Computed values

According to DFT-r2SCAN, a gallium–phosphorus divacancy in zinc-blende GaP (in the q = 0 charge state) has an average partial charge from Bader analysis of 3 phosphorus atoms 2.7 Å away from the defect center of -0.68 e, an average partial charge from Bader analysis of 3 gallium atoms 3.4 Å away from the defect center of 0.74 e, an average partial charge from Bader analysis of 6 gallium atoms 4.0 Å away from the defect center of 0.78 e, an average partial charge from Bader analysis of 3 gallium atoms 4.7 Å away from the defect center of 0.78 e and an average partial charge from Bader analysis of 2 phosphorus atoms 4.9 Å away from the defect center of -0.80 e.